Calculated properties

compound & symmetry & case & theory & E$_{form}$ [eV atom⁻¹] \\
\hline
W$_4$S$_5$Se$_3$ & Cm, no. 8 & Cm order with 45% unlike pairs & PET-OMat-S+D3(BJ) (machine-learned potential) & -0.80 \\
Al$_3$Ga$_2$InP$_6$ & Cm, no. 8 & - & DFT-PBEsol & -0.44 \\